Computed values

Mo(100) surface (Im$\bar{3}$m), 15.8 Å thick slab, relaxed (1×1) surface, cleaved between atomic layers 1.58 Å apart, Mo atom 1.36 Å below the topmost atom; DFT-r2SCAN (remark: r2SCAN probably overstates the clean faces' magnetism); outward relaxation relative to the bulk-terminated position 0.05 Å; magnitude of the lateral shift from the unrelaxed bulk position 0.00 Å; Bader charge 0.09 e; nearest-neighbour Mo-Mo distance 2.61 Å
WSi2, step along [3-31] on the (110) surface, C11b structure, unreconstructed, one layer high, from the vicinal (3 2 -3) surface with terraces 5.7 Å wide, mean over the Si atoms with 6 neighbours within 3.13 Å; DFT-PBEsol; outward displacement from the bulk position normal to the vicinal surface -0.05 Å; average change from bulk in the lengths of bonds to neighboring atoms -0.5 %
CoSi2 (Fm-3m), (110) surface, fluorite-type structure, 16.9 Å slab, relaxed in the 1×1 cell, cut between atomic planes 1.88 Å apart, with Co and Si outermost on both sides, for the outermost Co atom; DFT-r2SCAN; outward relaxation relative to the bulk-terminated position 0.02 Å; magnitude of the lateral shift from the unrelaxed bulk position 0.00 Å; Bader charge -0.81 e; shortest Co-Si interatomic distance 2.298 Å
TaN(0001) surface (P$\bar{6}$m2), WC-type structure, 17.3 Å slab, relaxed in the 1×1 cell, cut between atomic planes 1.44 Å apart, with Ta outermost on one side and N on the other, on the side cut with N outermost, for the outermost N atom; DFT-r2SCAN (remark: r2SCAN probably overstates the clean faces' magnetism); outward relaxation relative to the bulk-terminated position -0.32 Å; magnitude of the lateral shift from the unrelaxed bulk position 0.00 Å; Bader charge -1.25 e; shortest N-Ta interatomic distance 1.987 Å